[DFT-r2SCAN] CrFe3Ni6 (P21/m): cell volume per atom = 11.2 Å³/atom